Calculated properties

Crystal; Space group; Case; Method; Remark; Result; expt.
AsIn6P5; Pm, no. 6; -; HSE06; -; "calculated largest gap near E_F 1.166 eV; calculated E_LUMO − E_HOMO 1.166 eV"; -
In5Al2P7; P1; -; MS-B86bl; -; "calculated largest gap near E_F 1.592 eV; calculated E_LUMO − E_HOMO 1.592 eV"; -
Ca2FeLaO6; R-3, no. 148; La(Ca)^{0} center, 40-atom host supercell; LDA; not the ground state; "calculated largest gap near E_F 0.691 eV; calculated E_LUMO − E_HOMO 0.000 eV"; -
MoO6Sr3; R-3, no. 148; -; PBEsol; -; "calculated largest gap near E_F 2.594 eV; calculated E_LUMO − E_HOMO 2.594 eV"; -
reidite (O4SiZr); -; K(Zr) center, 1 in every 4 substituted; r²SCAN+rVV10; -; "calculated largest gap near E_F 3.620 eV; calculated E_LUMO − E_HOMO 0.000 eV"; undoped O4SiZr (phase not stated): band gap = 6.5 eV (approximate)
HfO2; P42/nmc; Fe substituting for Hf, 25% Fe; HSE06; -; "calculated largest gap near E_F 1.824 eV; calculated E_LUMO − E_HOMO 1.824 eV; net spin magnetization integrated over the cell 4 Bohr magnetons; largest single-site spin moment (m_max) 3.365 Bohr magnetons"; undoped HfO2 (phase not stated): band gap = 5.8 eV (approximate value)
KNaRb4Sb2; P-6m2, no. 187; As(Sb) center (next to 3 K and 8 Rb), 1 in every 8 substituted; HSE06; -; "calculated largest gap near E_F 0.657 eV; calculated E_LUMO − E_HOMO 0.657 eV"; -
Pb3S2Te; C2/c; -; HSE06; -; "calculated largest gap near E_F 0.930 eV; calculated E_LUMO − E_HOMO 0.930 eV"; -